compound; space group; case; functional; remark; result
4H-silicon carbide; -; Mg(Si)-Sc(Si) associate, 4H polytype, charge 0, spin 3/2, on the hexagonal site of Si and the quasi-cubic site of Si, about Cs symmetry, nucleus: Mg with 4 C at 2.08 to 2.12 Å, part of the defect, 2.08 Å from the atom with the most spin; PBEsol on HSE06 geometries; the ground state is unsure; "²⁵Mg nuclear quadrupole coupling constant -2.12 MHz; net spin within the atom's Voronoi cell 0.110 electrons"
WC (tungsten carbide); P-6m2; isostructural with WC, stretched biaxially to equal strains in the (0001) plane, thickness free to change; r2SCAN; -; "min. phonon freq. (10% biaxial strain, small-supercell q-points, excl. Γ acoustic modes, imaginary if < 0) 2.62 THz; min. phonon freq. (14% biaxial strain, small-supercell q-points, excl. Γ acoustic modes, imaginary if < 0) 0.96 THz"
decomposition of surface-bound NH3 to surface-bound NH2 and H on Ru(0001) with 6.9 coadsorbed CH3 per nm²; -; lateral cell area: 1.02 nm²; optB88-vdW//rev-vdW-DF2; not checked against measurements; reaction energy at infinite separation of the adsorbed species 0.27 eV
wurtzite AlN; P63mc; interstitial Cl, charge +1; r2SCAN + T-matrix; "not checked against measurements; the defect's scattering is probably a little low; a charged defect's resonance can depend on the cell's size"; ν_res, lowest resonant scattering frequency of phonons, sharp or broad, from phase shifts 4.3 THz